formula & symmetry & theory & result \\
\hline
Cs3YAsO3(AsO4) & P3m1 & DFT-r2SCAN & hole self-trapping energy 1.18 eV; self-trapped hole (STH) level above Ev 2.57 eV \\
KYF4 (potassium yttrium tetrafluoride) & P4/mmm & DFT-r2SCAN & hole self-trapping energy 1.62 eV; self-trapped hole (STH) level above Ev 4.74 eV; hole hopping activation energy Ea 0.14 eV \\
Cs2BiCl4F & P4/mmm & r²SCAN+rVV10 & hole self-trapping energy 0.37 eV; self-trapped hole (STH) level above Ev 1.15 eV; hole hopping activation energy Ea 0.20 eV \\
TlScF4 & C2/c & r²SCAN+rVV10 & hole self-trapping energy 0.92 eV; self-trapped hole (STH) level above Ev 2.43 eV; hole hopping activation energy Ea 0.18 eV \\